Calculated properties

- Ga₄P₂AsSb in R3m, (11-20) slab, thickness t = 8.0 Å: r2SCAN theoretical band gap 1.17 eV